compound  space group  functional  Debye temperature from elastic wave velocities [K]
Mo2GaC  R3m  PBEsol  523.7